Calculated properties

Task: estimate the HISS+SOC result for orthorhombic WCr (001) (space group Imma, no. 74) (17.0 Å thick).
Answer: density of states within about 0.2 eV of the Fermi level 0.369 states/eV per atom

Task: estimate the OFR2 result for TaMnRuGa (space group F-43m).
Answer: density of states within about 0.2 eV of the Fermi level 0.789 states/eV per atom, mean Fermi velocity 2.058 10⁵ m/s, spin polarisation near the Fermi level -87.65 % and largest spin moment on one atom 1.004 μB

Task: estimate the HSE result for hexagonal Pt3In (0001) (space group P63/mmc, no. 194) (11.5 Å thick).
Answer: density of states within about 0.2 eV of the Fermi level 0.558 states/eV per atom

Task: estimate the r²SCAN result for tetragonal Sc4RuAg3 (space group P4/mmm, no. 123).
Answer: density of states within about 0.2 eV of the Fermi level 0.680 states/eV per atom

Q: What does GGA-PBEsol give for orthorhombic Zn3In (space group Cmcm, no. 63)?
A: The density of states within about 0.2 eV of the Fermi level is 0.297 states/eV per atom.

Q: What does r²SCAN give for the (11-20) surface of CaHg2 (space group P6/mmm) (9.8 Å film) (remark: doubtful)?
A: The density of states within about 0.2 eV of the Fermi level is 0.648 states/eV per atom.

Q: What does r²SCAN give for the (001) surface of MoRh2 (space group Pnma) (4.1 Å film)?
A: The density of states within about 0.2 eV of the Fermi level is 0.958 states/eV per atom.

Task: estimate the DFT-LDA result for orthorhombic HfZrN2 (space group Pmmn, no. 59).
Answer: density of states within about 0.2 eV of the Fermi level 0.272 states/eV per atom

Q: What does HSE give for tetragonal ZrTiGe (space group I4/mmm, no. 139)?
A: The density of states within about 0.2 eV of the Fermi level is 0.744 states/eV per atom.

Q: What does r²SCAN give for TiNbC (space group R3m)?
A: The density of states within about 0.2 eV of the Fermi level is 0.701 states/eV per atom and the mean Fermi velocity is 3.477 10⁵ m/s.

Q: What does DFT-LDA give for monoclinic Pd4AuIn (100) (space group C2/m, no. 12) (8.4 Å thick)?
A: The density of states within about 0.2 eV of the Fermi level is 0.790 states/eV per atom.

Q: What does HSE give for rhombohedral LaFe (11-20) (space group R-3m, no. 166) (5.9 Å thick)?
A: The density of states within about 0.2 eV of the Fermi level is 0.606 states/eV per atom and the spin polarisation near the Fermi level is -24.61 %.

Task: estimate the vdW-DF3-opt2 result for tetragonal LaIr2GeSi (space group I4mm, no. 107).
Answer: density of states within about 0.2 eV of the Fermi level 0.372 states/eV per atom

Q: What does HLE17 give for a 2D sheet of monoclinic WSeTe (space group C2/m, no. 12) (1-layer slab)?
A: The density of states within about 0.2 eV of the Fermi level is 0.268 states/eV per atom.

Task: estimate the HSE result for trigonal Sr6Pt2Au (11-20) (space group P-31m, no. 162) (3.7 Å thick).
Answer: density of states within about 0.2 eV of the Fermi level 0.488 states/eV per atom

Q: What does r2SCAN+SOC give for orthorhombic La2Rh2Ga (110) (space group Cmce, no. 64) (5.1 Å thick)?
A: The density of states within about 0.2 eV of the Fermi level is 0.823 states/eV per atom.